amorphous InGaZnO4 of low density (4.75 g/cm³), O atom (bonded to 1 In, 1 Ga and 1 Zn at 1.82 to 2.05 Å), defect-free, quenched sample 6
functional: DFT (r2SCAN)
remark: such values missed their lab check; a learned potential made the glass
¹⁷O quadrupole coupling constant (C_Q): 4.36 MHz
quadrupolar asymmetry parameter ηQ: 0.71